## quartz (SiO2) (P3221, trigonal), defect pair of fluorine substituting for oxygen and arsenic substituting for silicon, charge -2, atom: F with 1 Si at 1.74 Å, part of the defect
PBEsol ΔSCF on r²SCAN geometries results
remark: such values missed their lab check, which had only other elements
ΔEB(F 1s) relative to F_O (q = +1): -7.49 eV

## adsorbate-free Ru(0001), F atom (bonded to S; one of 2 alike) of intact adsorbed SF4, adsorbed at a surface density of 0.99 × 10¹⁴ per cm²
r²SCAN ΔSCF on r²SCAN+rVV10 geometries results
remark: not checked against measurements; at best metastable, as a reacted form is lower
core-level shift (CLS) of F 1s, after addition of the surface's pre-adsorption work function, with respect to F bonded to S and 1.56 Å from its heavy neighbour in the free SF4 molecule: -5.57 eV
initial-state part of the F 1s shift (relative to F bonded to S in gaseous SF4, 1.56 Å from its heavy neighbour, after adding the adsorbate-free surface's work function): -2.00 eV
final-state (screening) part of the F 1s shift (relative to F bonded to S in gaseous SF4, 1.56 Å from its heavy neighbour, after adding the adsorbate-free surface's work function): -3.57 eV